Calculated properties

DFT (r2SCAN) gives amorphous MoCo (atomic ratio Mo:Co = 77:23) (remark: a learned potential made the glass) a density (d) of 9.830 g/cm³, a mean coordination number ⟨r⟩ of 12.78, an average bond length of 2.794 Å and a ΔEf of 0.304 eV per atom.